DFT results

## Ca₂Cr₃O₈ in No. 12, (110) surface plane, d_slab = 15.3 Å
PBEsol results
electronic DOS in a window of about ±0.2 eV centered on the Fermi energy: 0.437 states/eV per atom
spin polarization near E_F: 100 %
maximum atom-resolved spin moment: 1.993 μB

## Ga₃BN₃P in No. 156, (112̄0) surface plane, d_slab = 6.4 Å
PBEsol results
electron affinity: 4.1 eV

## Co2Sn3 in P63/mmc
PBEsol results
remark: without LO-TO splitting
maximum zone-center phonon frequency (no LO-TO splitting): 218 1/cm

## La₂Y₆Ge₃Se₅ in No. 166
PBEsol results
electronic DOS in a window of about ±0.4 eV centered on the Fermi energy: 0.306 states/eV per atom
alloy formation enthalpy from the R3̄m parent compounds La₈Ge₃Se₅ and Y₈Ge₃Se₅: 41.67 meV atom⁻¹

## TaMo2RuGe8 in Pm, neutral B interstitial, 24-atom cell
r2SCAN results
largest host-atom relaxation distance: 0.249 Å

## Zr2FePtSb2 in I-42d
HSE06 results
calculated max. energy gap near E_F: 1.540 eV
calculated electronic gap between occupied and empty levels: 1.540 eV

## Bi₂AsSe in No. 166, neutral missing Bi atom, 28-atom supercell, referenced to the pure elements
BLYP results
remark: doubtful: it includes the strain energy of another functional's geometry
formation energy: -1.0 eV

## Pd3Au4Bi in I4/mmm, neutral Bi vacancy, 32-atom cell, from the pure elements
LDA results
remark: doubtful: it includes the strain energy of another functional's geometry
formation energy: 2.2 eV

## CdAs₂ in No. 98, substitutional Ta on the Cd site, site fraction 1/8
PBEsol results
ΔE_sub: 2.3 eV

## Ba₂SrCa in No. 160, (112̄0) surface plane, d_slab = 6.2 Å
HSE06 results
calculated bandgap energy: 0.0 eV

## fluorite-type PtIn₂, substitutional Sn on the Pt site, 6.25% Sn-doped
SG4 results
remark: doubtful
electronic DOS in a window of about ±0.4 eV centered on the Fermi energy: 0.350 states/eV per atom

## SrAlSi2 in P-3m1
MACE-MPA-0 (machine-learned potential) results
Voigt–Reuss–Hill shear modulus: 28.90 GPa
E_VRH: 74.35 GPa
single-crystal elastic constant C11: 98.16 GPa
single-crystal elastic constant C12: 38.18 GPa
single-crystal elastic constant C13: 40.27 GPa
single-crystal elastic constant C33: 88.24 GPa